Relaxed structures from a DFT study of interstitial H near the interface of HfO2 on Ge(001)

They can include metastable forms and reference structures, such as a clean host or a free molecule. Learned potentials proposed many of the starting structures, and made any amorphous part.

A periodic cell (Ge88H5Hf37O86, charge -1), relaxed in r2SCAN:
216
Lattice="11.3521 0 0 0 11.3521 0 -0.0988 -0.4446 27.7928" pbc="T T T"
H 1.225 1.594 0.084
Ge 10.838 3.646 0.398
Ge 11.03 8.886 0.414
Ge 8.193 5.532 0.525
Ge 5.884 7.986 0.484
Ge 2.836 11.322 0.587
Ge 8.784 0.184 0.699
Ge 5.131 3.295 0.696
Ge 3.248 5.014 0.756
Ge 9.858 7.054 1.681
Ge 7.124 9.871 1.679
Ge 4.22 6.929 1.949
Ge 1.31 9.948 1.929
Ge 4.262 1.4 1.956
Ge 10.225 1.671 1.988
Ge 1.403 3.993 1.985
Ge 6.975 4.127 2.073
Ge 0.013 5.65 3.192
Ge 8.498 8.469 3.223
Ge 5.709 11.244 3.22
Ge 2.778 8.453 3.259
Ge -0.007 0.003 3.421
Ge 8.525 2.756 3.383
Ge 2.823 2.689 3.467
Ge 5.665 5.645 3.468
Ge 7.093 1.301 4.724
Ge 9.915 4.289 4.718
Ge 1.374 7.032 4.698
Ge 4.24 9.88 4.682
Ge 9.902 9.862 4.723
Ge 4.243 4.163 4.811
Ge 7.109 7.102 4.766
Ge 1.419 1.332 4.891
Ge 2.796 5.615 6.137
Ge -0.021 8.443 6.133
Ge 2.862 -0.098 6.217
Ge 8.494 -0.084 6.157
Ge 5.693 2.733 6.163
Ge 11.319 2.828 6.173
Ge 8.512 5.672 6.18
Ge 5.65 8.485 6.155
Ge 4.287 1.345 7.615
Ge 9.9 1.364 7.571
Ge 1.413 4.22 7.597
Ge 7.097 4.187 7.559
Ge 4.215 7.032 7.552
Ge 9.94 7.055 7.613
Ge 1.4 9.826 7.577
Ge 7.087 9.878 7.594
Ge -0.021 -0.085 8.963
Ge 5.694 -0.076 9.03
Ge 2.848 2.785 8.993
Ge 8.514 2.8 9.003
Ge -0.002 5.62 9.02
Ge 5.636 5.595 8.952
Ge 2.792 8.409 9.006
Ge 8.525 8.488 9.021
Ge 1.406 1.332 10.342
Ge 7.069 7.023 10.334
Ge 7.115 1.367 10.421
Ge 4.237 4.216 10.45
Ge 9.971 4.178 10.434
Ge 4.227 9.835 10.38
Ge 1.366 7.038 10.482
Ge 9.951 9.894 10.49
Ge 8.531 5.672 11.744
Ge 2.802 -0.08 11.753
Ge 0.036 2.689 11.825
Ge 5.68 2.762 11.825
Ge 5.627 8.386 11.761
Ge 8.577 0.035 11.886
Ge 2.738 5.575 11.883
Ge 0 8.471 11.975
Ge 7.288 4.09 13.127
Ge 7.05 9.913 13.07
Ge 4.16 1.363 13.173
Ge 4.193 6.976 13.237
Ge 1.327 4.145 13.318
Ge 9.897 6.998 13.348
Ge 1.484 9.929 13.343
Ge 10.047 1.347 13.424
Ge 5.894 5.629 14.293
Ge 5.506 -0.181 14.443
Ge 10.812 5.097 14.546
Ge 8.188 8.355 14.531
Ge 9.121 3.292 14.604
Ge 3.186 8.732 14.632
Ge 2.622 2.541 14.686
O 6.761 7.214 14.694
Ge 0.264 0.079 14.91
O 4.389 9.991 15.246
O 1.481 1.337 15.536
H 6.315 0.484 15.574
O 5.848 5.181 16.008
H 11.257 5.353 15.973
O 3.541 2.838 16.124
O 2.585 8.445 16.231
O 7.988 8.797 16.242
O 8.704 3 16.307
O 10.881 10.783 16.341
O 2.999 5.619 16.364
O 8.459 5.919 16.662
Hf 6.568 7.096 16.843
O 0.011 7.901 17.019
O 4.942 8.034 17.205
O 4.306 0.525 17.341
Hf 1.83 6.893 17.433
O 8.075 0.485 17.488
O 5.774 3.005 17.5
Hf 7.485 4.16 17.466
O 2.07 10.628 17.538
Hf 3.973 4.38 17.552
Hf 4.011 9.786 17.573
Hf 2.407 1.292 17.718
O 0.254 5.631 17.914
Hf 6.194 1.078 17.954
Hf 0.239 9.699 18.046
O 2.181 3.314 18.107
Hf 8.159 9.802 18.138
Hf 9.824 6.698 18.185
O 6.094 10.26 18.158
O 5.83 5.594 18.356
Hf 9.723 1.533 18.513
O 7.588 7.693 18.51
O 0.483 1.178 18.574
O 9.846 8.596 18.833
O 9.844 10.876 18.848
O 2.791 5.657 18.899
O 1.864 8.315 18.904
O 8.03 2.701 18.973
O 10.458 3.46 18.959
O 8.323 5.24 18.956
Hf 0.896 4.266 19.296
O 3.947 9.873 19.591
O 2.866 1.102 19.752
O 5.749 0.941 19.855
O 4.233 3.734 19.853
Hf 6.772 6.43 19.915
O 7.731 10.135 20.106
O 0.581 10.198 20.069
O 10.248 6.107 20.172
Hf 9.077 4.015 20.459
O 5.935 8.141 20.497
O 10.071 1.371 20.601
Hf 5.742 10.221 20.598
Hf 0.983 0.841 20.668
O 1.241 2.861 20.824
Hf 2.406 9.086 20.772
Hf 4.419 2.06 20.888
Hf 3.399 5.406 20.857
O 1.25 5.429 21.023
Hf 9.558 10.37 20.954
O 7.862 5.443 21.312
O 3.335 7.334 21.332
O 5.368 5.763 21.454
O 10.454 3.913 21.929
Hf 10.995 6.716 21.945
O 9.529 8.557 21.902
O 8.058 3.003 22.024
O 2.002 10.827 22.012
O 4.152 9.525 22.057
O 5.423 0.303 22.216
O 0.889 8.314 22.165
O 8.338 0.116 22.283
O 10.881 -0.14 22.367
Hf 5.157 7.746 22.397
O 3.207 1.735 22.462
O 5.34 3.143 22.463
O 3.055 4.375 22.545
Hf 1.032 3.857 22.641
Hf 9.665 1.825 22.74
Hf 6.769 4.493 22.706
O 6.74 9.216 22.69
Hf 3.645 -0.13 23.313
O 9.541 6.416 23.349
O 0.335 2.048 23.422
O 6.761 6.685 23.366
O 0.644 5.685 23.53
Hf 0.575 9.884 23.482
Hf 8.375 8.176 23.638
Hf 6.834 -0.187 23.723
Hf 3.897 3.169 23.986
O 4.586 7.449 24.314
O 9.5 3.323 24.436
O 2.399 9.921 24.376
O 9.022 0.913 24.535
O 10.297 9.064 24.45
O 5.005 10.379 24.603
O 6.508 1.646 24.69
O 1.911 3.664 24.679
O 7.348 4.491 24.654
O 4.852 4.704 24.85
O 3.165 1.377 24.897
O 7.921 9.828 24.894
Hf 9.361 5.33 25.045
O 0.176 -0.092 25.114
Hf 1.183 1.703 25.287
Hf 6.07 6.275 25.294
Hf 1.464 5.697 25.458
O 8.128 6.941 25.451
Hf 3.697 8.845 25.542
Hf 8.065 2.45 25.561
Hf 9.64 10.646 25.595
O 2.18 7.507 25.653
O 10.987 5.646 26.152
O 5.254 7.776 26.616
O -0.016 2.455 26.687
O 8.506 4.138 26.86
H 0.204 8.073 26.869
O 8.451 0.662 26.961
O 2.53 4.968 26.987
H 5.524 2.456 27.076
O 1.808 0.724 27.332
O 3.56 9.8 27.318
O 6.702 6.061 27.619
O 9.837 9.86 27.594

A periodic cell (Ge88H5Hf37O86, charge +1), relaxed in r2SCAN:
216
Lattice="11.3521 0 0 0 11.3521 0 -0.0988 -0.4446 27.7928" pbc="T T T"
Ge 0.285 2.419 0.474
Ge 8.113 5.498 0.542
Ge 5.83 7.945 0.518
Ge 11.101 8.721 0.484
Ge 2.609 0.051 0.585
Ge 5.09 3.22 0.675
Ge 3.277 4.987 0.704
Ge 8.796 11.21 0.712
Ge 9.803 6.991 1.693
Ge 7.061 9.76 1.74
Ge 4.174 1.355 1.925
Ge 1.408 4.067 1.933
Ge 4.184 6.889 1.97
Ge 1.291 9.894 1.985
Ge 10.064 1.361 2.087
Ge 6.906 4.078 2.061
Ge 11.274 5.595 3.173
Ge 5.65 11.221 3.204
Ge 2.769 8.419 3.284
Ge 8.474 8.394 3.261
Ge 2.758 2.667 3.439
Ge 8.483 2.736 3.365
Ge 5.632 5.598 3.481
Ge 0.008 11.254 3.534
Ge 7.061 1.255 4.703
Ge 9.906 4.217 4.723
Ge 1.349 6.973 4.67
Ge 4.234 9.841 4.696
Ge 4.193 4.13 4.8
Ge 7.083 7.045 4.79
Ge 9.859 9.794 4.769
Ge 1.409 1.319 4.92
Ge 5.668 2.709 6.14
Ge 2.775 5.591 6.135
Ge 11.319 8.384 6.135
Ge 11.308 2.796 6.201
Ge 8.508 5.625 6.179
Ge 5.647 8.459 6.169
Ge 2.869 11.235 6.221
Ge 8.468 11.245 6.161
Ge 7.077 4.163 7.55
Ge 4.198 7.017 7.548
Ge 4.288 1.329 7.617
Ge 9.88 1.339 7.576
Ge 1.402 4.21 7.603
Ge 9.93 7.019 7.618
Ge 1.393 9.8 7.561
Ge 7.078 9.863 7.601
Ge 5.634 5.594 8.943
Ge -0.021 -0.101 8.951
Ge 5.702 -0.078 9.033
Ge 2.853 2.787 8.985
Ge 8.505 2.793 8.998
Ge 0.005 5.617 9.027
Ge 2.797 8.411 9.005
Ge 8.53 8.481 9.014
Ge 1.412 1.332 10.32
Ge 7.065 7.034 10.323
Ge 7.118 1.371 10.423
Ge 4.24 4.226 10.443
Ge 9.971 4.183 10.423
Ge 4.239 9.842 10.375
Ge 1.376 7.043 10.482
Ge 9.958 9.891 10.483
Ge 2.834 -0.048 11.73
Ge 8.542 5.701 11.722
Ge 0.052 2.702 11.8
Ge 5.688 2.784 11.814
Ge 5.643 8.406 11.765
Ge 8.589 0.041 11.876
Ge 2.765 5.602 11.888
Ge 0.024 8.489 11.966
Ge 7.29 4.13 13.096
Ge 7.059 9.943 13.08
Ge 4.184 1.394 13.172
Ge 1.346 4.161 13.296
Ge 4.213 7.017 13.256
Ge 9.914 7.024 13.33
Ge 1.526 9.965 13.302
Ge 10.059 1.375 13.391
Ge 5.932 5.677 14.297
Ge 5.532 -0.131 14.462
Ge 10.821 5.109 14.507
Ge 8.227 8.4 14.532
Ge 9.116 3.32 14.551
Ge 3.225 8.81 14.633
Ge 2.65 2.578 14.689
O 6.794 7.265 14.713
Ge 0.322 0.137 14.832
O 4.393 10.077 15.284
O 1.507 1.382 15.525
H 6.327 0.544 15.592
H 11.271 5.361 15.932
O 5.917 5.22 16.016
O 3.53 2.854 16.168
O 8.656 3.055 16.243
O 2.59 8.493 16.212
O 10.969 10.778 16.243
O 8.057 8.855 16.256
O 3.092 5.67 16.361
O 8.509 5.99 16.654
Hf 6.61 7.149 16.851
O 0.03 7.955 17.042
O 5.019 8.156 17.198
Hf 7.499 4.213 17.426
Hf 1.917 6.934 17.407
O 8.1 0.538 17.518
O 4.382 0.596 17.471
O 5.774 3.076 17.543
O 2.138 10.722 17.512
Hf 4.015 4.428 17.573
Hf 2.47 1.384 17.731
Hf 4.051 9.854 17.664
O 0.33 5.666 17.803
Hf 0.347 9.778 17.924
Hf 6.269 1.19 18.085
Hf 9.895 6.732 18.126
Hf 8.163 9.87 18.129
O 2.231 3.384 18.171
O 6.18 10.34 18.314
O 5.841 5.683 18.361
O 7.658 7.759 18.516
O 0.527 1.223 18.599
Hf 9.749 1.557 18.563
O 9.95 10.858 18.693
O 2.068 8.414 18.814
O 8.025 2.726 18.931
O 10.476 3.499 18.886
O 8.329 5.277 18.932
O 2.851 5.713 18.911
O 9.974 8.57 19.013
Hf 0.886 4.376 19.28
O 4.043 9.976 19.673
O 2.884 1.175 19.815
Hf 6.814 6.498 19.918
O 5.847 1.006 20
O 4.291 3.746 19.963
O 10.373 6.024 20.025
O 0.643 10.222 19.983
O 7.951 10.198 20.188
Hf 9.13 4.085 20.403
O 5.989 8.204 20.528
O 10.06 1.51 20.615
Hf 0.977 0.92 20.662
Hf 2.465 9.116 20.728
Hf 9.889 9.871 20.681
Hf 5.901 10.282 20.711
O 1.183 2.928 20.804
Hf 3.419 5.416 20.881
Hf 4.435 2.065 20.981
O 1.323 5.452 21.021
O 7.938 5.544 21.298
O 3.358 7.364 21.314
O 5.405 5.784 21.472
O 9.409 8.265 21.817
O 8.091 3.098 21.948
O 10.479 4.325 21.919
Hf 10.881 6.568 21.934
O 0.752 8.288 21.962
O 1.917 10.847 22.007
O 4.142 9.558 22.076
O 10.679 10.964 22.246
O 5.312 0.362 22.345
Hf 5.136 7.793 22.399
O 3.134 1.772 22.505
O 8.035 0.369 22.56
Hf 0.974 3.893 22.604
O 3.026 4.409 22.625
Hf 9.451 1.665 22.676
O 5.322 3.188 22.693
Hf 6.823 4.539 22.671
O 6.698 9.304 22.699
O 0.249 1.976 23.23
Hf 3.542 -0.168 23.33
O 6.747 6.788 23.349
Hf 0.55 9.758 23.373
O 0.705 5.772 23.523
O 9.494 6.365 23.467
Hf 8.348 8.161 23.623
Hf 6.677 -0.2 23.913
Hf 3.726 3.121 24.01
O 2.398 9.666 24.194
O 4.55 7.421 24.325
O 9.364 3.367 24.421
O 10.294 8.935 24.374
O 7.131 4.681 24.642
O 9.517 0.885 24.68
O 1.718 3.622 24.675
O 4.866 10.403 24.703
O 2.91 1.327 24.898
O 7.97 9.847 24.892
O 6.858 1.519 25.032
O 0.341 -0.318 25.089
Hf 0.905 1.634 25.132
Hf 9.203 5.307 25.125
O 4.6 4.662 25.253
Hf 6.076 6.365 25.302
Hf 1.324 5.682 25.446
O 8.035 7.03 25.507
Hf 3.581 8.8 25.581
Hf 9.753 10.47 25.601
Hf 8.488 2.214 25.828
O 2.113 7.439 25.763
H 3.88 4.823 25.934
O 10.883 5.638 26.159
O 10.935 2.31 26.63
O 5.183 7.82 26.673
O 8.502 4.082 26.928
O 2.609 4.886 26.883
O 8.595 0.41 27.034
H 0.37 7.914 26.987
H 5.461 2.4 27.055
O 3.224 9.933 27.191
O 1.447 0.855 27.57
O 6.65 6.046 27.622
O 9.887 9.627 27.606

A periodic cell (Ge88H5Hf37O86, net moment 1 μB), relaxed in r2SCAN:
216
Lattice="11.3521 0 0 0 11.3521 0 -0.0988 -0.4446 27.7928" pbc="T T T"
Ge 4.769 3.122 0.129
Ge 11.083 8.841 0.404
Ge 0.422 2.48 0.5
Ge 8.172 5.507 0.533
Ge 5.887 7.965 0.492
Ge 2.728 0.062 0.628
Ge 8.758 0.035 0.665
Ge 3.304 5.073 0.654
Ge 9.856 7.043 1.647
Ge 7.114 9.816 1.702
Ge 4.306 1.446 1.885
Ge 1.332 9.906 1.944
Ge 1.513 4.114 1.975
Ge 4.261 6.904 1.967
Ge 10.136 1.421 2.061
Ge 7.053 4.096 2.157
Ge 11.332 5.638 3.156
Ge 8.524 8.431 3.227
Ge 5.729 11.272 3.183
Ge 2.811 8.429 3.258
Ge 2.857 2.692 3.433
Ge 8.614 2.764 3.429
Ge 5.671 5.594 3.482
Ge 0.051 11.267 3.494
Ge 7.141 1.272 4.711
Ge 1.403 6.991 4.671
Ge 4.277 9.878 4.659
Ge 4.252 4.136 4.826
Ge 10.006 4.266 4.759
Ge 7.138 7.065 4.764
Ge 9.909 9.81 4.755
Ge 1.472 1.326 4.883
Ge 5.724 2.705 6.149
Ge 2.814 5.593 6.143
Ge 0.004 8.391 6.13
Ge 5.68 8.474 6.141
Ge 0.036 2.799 6.205
Ge 8.545 5.641 6.178
Ge 2.902 11.235 6.207
Ge 8.515 11.239 6.17
Ge 4.236 7.027 7.542
Ge 4.322 1.321 7.613
Ge 9.93 1.342 7.57
Ge 1.454 4.206 7.625
Ge 7.119 4.167 7.552
Ge 9.963 7.025 7.621
Ge 1.426 9.804 7.558
Ge 7.108 9.854 7.603
Ge 5.658 5.585 8.941
Ge 0.005 -0.11 8.956
Ge 5.716 -0.096 9.037
Ge 2.888 2.763 9.001
Ge 8.535 2.781 8.996
Ge 0.02 5.6 9.03
Ge 2.813 8.399 9.002
Ge 8.548 8.465 9.024
Ge 1.428 1.314 10.337
Ge 7.086 7.007 10.336
Ge 7.137 1.354 10.42
Ge 4.267 4.208 10.449
Ge 9.985 4.162 10.434
Ge 4.243 9.822 10.382
Ge 1.384 7.029 10.482
Ge 9.972 9.878 10.489
Ge 8.549 5.66 11.747
Ge 2.818 -0.092 11.755
Ge 0.051 2.673 11.817
Ge 5.704 2.753 11.825
Ge 5.642 8.373 11.762
Ge 8.595 0.02 11.884
Ge 2.758 5.565 11.878
Ge 0.015 8.457 11.977
Ge 7.305 4.082 13.132
Ge 7.064 9.903 13.069
Ge 4.175 1.36 13.168
Ge 4.205 6.968 13.238
Ge 1.338 4.135 13.305
Ge 1.493 9.921 13.341
Ge 10.061 1.339 13.419
Ge 9.908 6.991 13.356
Ge 5.91 5.626 14.289
Ge 5.517 -0.185 14.436
Ge 10.829 5.086 14.545
Ge 8.197 8.352 14.542
Ge 9.135 3.282 14.609
Ge 3.19 8.725 14.629
Ge 2.63 2.538 14.678
O 6.767 7.214 14.69
Ge 0.273 0.077 14.906
O 4.381 10 15.229
O 1.486 1.338 15.524
H 6.323 0.469 15.572
O 5.849 5.181 16.003
H 11.277 5.339 15.972
O 3.535 2.853 16.117
O 2.571 8.459 16.226
O 7.98 8.804 16.248
O 8.709 2.997 16.312
O 10.873 10.797 16.334
O 2.987 5.637 16.353
O 8.45 5.925 16.655
Hf 6.554 7.104 16.843
O -0.014 7.909 17.005
O 4.939 8.064 17.172
O 4.3 0.537 17.331
Hf 7.469 4.167 17.448
Hf 1.803 6.901 17.422
O 8.053 0.484 17.478
O 5.756 3.02 17.499
Hf 3.958 4.401 17.543
O 2.054 10.643 17.534
Hf 3.994 9.806 17.553
Hf 2.399 1.306 17.719
O 0.229 5.64 17.908
Hf 6.184 1.098 17.96
Hf 0.218 9.706 18.037
O 2.173 3.329 18.099
Hf 9.798 6.709 18.176
Hf 8.139 9.81 18.151
O 6.074 10.272 18.195
O 5.795 5.617 18.346
Hf 9.702 1.541 18.495
O 7.568 7.699 18.514
O 0.468 1.203 18.57
O 9.826 8.609 18.823
O 9.825 10.889 18.844
O 8.281 5.24 18.949
O 2.773 5.674 18.888
O 1.829 8.322 18.892
O 8.001 2.694 18.96
O 10.425 3.468 18.955
Hf 0.87 4.267 19.281
O 3.917 9.878 19.567
O 2.857 1.126 19.752
O 5.725 0.965 19.857
O 4.219 3.756 19.868
Hf 6.74 6.432 19.917
O 0.557 10.216 20.056
O 7.717 10.173 20.129
O 10.199 6.126 20.159
Hf 9.033 4.016 20.446
O 5.927 8.156 20.504
O 10.043 1.37 20.6
Hf 5.709 10.235 20.568
Hf 0.965 0.86 20.659
Hf 2.383 9.098 20.748
O 1.217 2.88 20.82
Hf 3.366 5.43 20.846
Hf 4.407 2.086 20.899
O 1.213 5.444 20.998
Hf 9.548 10.397 20.958
O 7.826 5.441 21.314
O 3.313 7.354 21.327
O 5.336 5.774 21.459
O 10.414 3.926 21.907
Hf 10.932 6.753 21.923
O 9.508 8.572 21.898
O 8.022 3.008 22.023
O 4.149 9.549 22.031
O 1.99 10.842 21.98
O 0.865 8.321 22.125
O 5.405 0.328 22.214
O 10.88 -0.136 22.364
O 8.34 0.141 22.355
Hf 5.131 7.756 22.395
O 3.181 1.761 22.461
O 5.305 3.165 22.521
Hf 0.978 3.904 22.617
O 3.008 4.415 22.551
Hf 9.629 1.84 22.734
Hf 6.76 4.498 22.74
O 6.72 9.21 22.721
Hf 3.617 -0.113 23.282
O 9.489 6.433 23.347
O 0.312 2.064 23.381
O 6.723 6.681 23.369
O 0.598 5.734 23.495
Hf 0.576 9.871 23.451
Hf 8.346 8.199 23.643
Hf 6.777 -0.194 23.732
Hf 3.813 3.223 23.987
O 4.568 7.489 24.326
O 2.414 9.887 24.294
O 9.491 3.4 24.415
O 10.301 9.054 24.431
O 9.263 0.975 24.615
O 4.973 10.43 24.612
O 6.684 1.607 24.748
O 1.829 3.709 24.684
O 7.312 4.537 24.714
O 3.04 1.378 24.876
O 4.783 4.718 24.899
O 7.944 9.883 24.891
O 0.262 -0.145 25.133
Hf 9.312 5.383 25.06
Hf 1.079 1.727 25.222
Hf 6.029 6.293 25.291
Hf 1.393 5.772 25.423
O 8.076 7.001 25.46
Hf 8.216 2.426 25.638
O 2.126 7.574 25.628
Hf 3.654 8.888 25.55
Hf 9.691 10.624 25.587
O 10.936 5.779 26.131
H 4.002 2.056 26.684
O 11.172 2.462 26.672
O 5.203 7.796 26.657
O 8.604 4.119 26.937
H 0.309 8.074 26.874
O 8.491 0.594 26.994
O 2.432 5.107 26.991
O 3.378 9.956 27.238
H 6.13 2.915 27.483
O 1.573 0.876 27.612
O 6.693 6.046 27.63
O 9.862 9.786 27.585

A periodic cell (Ge88H5Hf37O86, charge -1), relaxed in r2SCAN:
216
Lattice="11.3521 0 0 0 11.3521 0 -0.0988 -0.4446 27.7928" pbc="T T T"
H 5.793 0.333 0.106
Ge 0.436 2.542 0.507
Ge 8.207 5.563 0.528
Ge 5.898 7.98 0.494
Ge 11.139 8.892 0.458
Ge 2.728 0.078 0.564
Ge 5.194 3.377 0.617
Ge 8.767 0.026 0.68
Ge 3.29 5.046 0.736
Ge 4.865 1.04 1.159
Ge 9.9 7.067 1.662
Ge 7.163 9.774 1.737
Ge 10.117 1.465 2.05
Ge 4.241 6.948 1.971
Ge 1.341 10.021 2.009
Ge 1.544 4.056 2.086
Ge 6.974 4.186 2.081
Ge 5.734 11.255 3.146
Ge 11.332 5.634 3.155
Ge 2.995 2.494 3.301
Ge 8.554 8.41 3.254
Ge 2.793 8.476 3.268
Ge 8.527 2.803 3.362
Ge 5.645 5.644 3.515
Ge 0.029 0.01 3.551
Ge 7.081 1.315 4.685
Ge 9.926 4.292 4.726
Ge 1.372 7.025 4.666
Ge 4.238 9.943 4.657
Ge 4.157 4.125 4.758
Ge 7.103 7.107 4.786
Ge 9.891 9.855 4.759
Ge 1.462 1.466 4.89
Ge 5.664 2.758 6.123
Ge 2.794 5.621 6.119
Ge -0.02 8.431 6.133
Ge 5.644 8.531 6.141
Ge 2.839 -0.052 6.199
Ge 8.469 -0.066 6.153
Ge 11.306 2.846 6.202
Ge 8.502 5.67 6.184
Ge 7.077 4.187 7.548
Ge 4.2 7.058 7.53
Ge 4.292 1.354 7.602
Ge 9.879 1.379 7.574
Ge 1.407 4.248 7.602
Ge 9.936 7.052 7.615
Ge 1.402 9.838 7.559
Ge 7.075 9.899 7.6
Ge 11.319 -0.079 8.95
Ge 5.622 5.614 8.934
Ge 5.682 -0.061 9.039
Ge 2.845 2.796 8.98
Ge 8.486 2.805 9.007
Ge -0.007 5.633 9.033
Ge 2.786 8.427 9.002
Ge 8.518 8.497 9.014
Ge 1.396 1.343 10.33
Ge 7.056 7.034 10.326
Ge 7.098 1.38 10.434
Ge 4.226 4.232 10.44
Ge 9.954 4.187 10.431
Ge 4.215 9.848 10.384
Ge 1.357 7.057 10.486
Ge 9.942 9.905 10.486
Ge 8.516 5.685 11.743
Ge 2.785 -0.066 11.754
Ge 0.022 2.695 11.82
Ge 5.661 2.779 11.829
Ge 5.617 8.395 11.761
Ge 8.564 0.041 11.889
Ge 2.728 5.587 11.881
Ge -0.014 8.484 11.978
Ge 7.272 4.104 13.129
Ge 7.039 9.919 13.077
Ge 4.142 1.378 13.175
Ge 4.184 6.985 13.238
Ge 1.312 4.153 13.314
Ge 1.468 9.942 13.346
Ge 10.035 1.355 13.424
Ge 9.879 7.011 13.352
Ge 5.882 5.639 14.304
Ge 5.49 -0.17 14.442
Ge 10.797 5.105 14.544
Ge 8.171 8.366 14.548
Ge 9.103 3.299 14.604
Ge 3.17 8.739 14.629
Ge 2.602 2.549 14.691
O 6.749 7.22 14.712
Ge 0.247 0.087 14.916
O 4.371 10.002 15.244
O 1.46 1.347 15.541
H 6.296 0.491 15.576
O 5.833 5.185 16.019
H 11.244 5.362 15.97
O 3.518 2.838 16.134
O 2.571 8.447 16.23
O 8.677 3.004 16.306
O 7.969 8.803 16.262
O 10.863 10.789 16.346
O 2.982 5.619 16.365
O 8.442 5.919 16.679
Hf 6.552 7.099 16.862
O -0.005 7.898 17.016
O 4.929 8.046 17.204
O 4.298 0.529 17.346
Hf 1.808 6.892 17.432
O 8.06 0.478 17.495
O 5.751 3.008 17.508
Hf 7.462 4.16 17.471
O 2.053 10.637 17.533
Hf 3.955 4.387 17.558
Hf 3.991 9.794 17.565
Hf 2.397 1.3 17.719
O 0.233 5.632 17.928
Hf 6.184 1.085 17.969
Hf 0.221 9.697 18.044
O 2.166 3.32 18.117
Hf 9.8 6.694 18.195
Hf 8.143 9.801 18.163
O 6.078 10.263 18.194
O 5.805 5.601 18.368
Hf 9.705 1.529 18.52
O 7.572 7.688 18.532
O 0.467 1.188 18.577
O 9.828 8.597 18.821
O 2.777 5.663 18.902
O 1.85 8.317 18.895
O 9.829 10.876 18.864
O 7.999 2.687 18.975
O 10.426 3.459 18.971
O 8.292 5.229 18.974
Hf 0.868 4.258 19.302
O 3.926 9.875 19.581
O 2.856 1.112 19.754
O 5.726 0.952 19.867
O 4.221 3.742 19.869
Hf 6.751 6.416 19.939
O 0.572 10.198 20.06
O 7.717 10.168 20.139
O 10.208 6.119 20.183
Hf 9.033 3.997 20.477
O 5.939 8.144 20.514
O 10.038 1.365 20.611
Hf 5.715 10.223 20.587
Hf 0.97 0.839 20.663
O 1.224 2.858 20.83
Hf 2.397 9.086 20.759
Hf 4.403 2.07 20.901
Hf 3.379 5.417 20.858
O 1.223 5.431 21.021
Hf 9.541 10.399 20.981
O 7.823 5.414 21.341
O 3.326 7.342 21.335
O 5.344 5.762 21.48
O 10.433 3.899 21.92
Hf 10.966 6.725 21.944
O 9.525 8.578 21.909
O 4.163 9.533 22.043
O 2.006 10.832 21.98
O 8.037 2.998 22.062
O 0.88 8.304 22.135
O 5.414 0.31 22.228
O 10.899 -0.13 22.364
O 8.354 0.132 22.376
Hf 5.151 7.744 22.409
O 3.192 1.739 22.481
O 5.326 3.128 22.498
O 3.024 4.377 22.542
Hf 1.001 3.867 22.639
O 6.735 9.207 22.729
Hf 9.654 1.838 22.765
Hf 6.752 4.483 22.781
Hf 3.634 -0.133 23.302
O 0.337 2.047 23.423
O 9.52 6.432 23.357
O 6.763 6.688 23.376
O 0.605 5.683 23.534
Hf 0.582 9.865 23.452
Hf 8.371 8.196 23.651
Hf 6.787 -0.204 23.755
Hf 3.853 3.19 23.984
O 4.592 7.449 24.323
O 2.423 9.845 24.271
O 9.523 3.392 24.432
O 10.32 9.051 24.441
O 9.287 0.971 24.633
O 4.986 10.413 24.628
O 6.715 1.612 24.747
O 1.876 3.672 24.682
O 7.367 4.54 24.738
O 4.878 4.716 24.772
O 3.115 1.376 24.927
O 7.965 9.879 24.902
O 0.291 -0.157 25.142
Hf 9.358 5.373 25.072
Hf 1.136 1.701 25.271
Hf 6.075 6.297 25.301
Hf 1.423 5.684 25.463
O 8.117 7 25.466
Hf 3.635 8.828 25.539
O 2.156 7.475 25.603
Hf 9.713 10.623 25.605
Hf 8.242 2.427 25.66
O 10.971 5.737 26.177
O 11.202 2.493 26.659
O 5.225 7.825 26.651
H 0.376 8.075 26.944
O 8.513 0.586 26.998
H 5.682 2.91 26.971
O 8.631 4.124 26.957
O 2.562 4.963 26.965
O 3.101 9.823 27.162
O 1.582 0.925 27.595
O 6.701 6.063 27.602
O 9.897 9.795 27.594
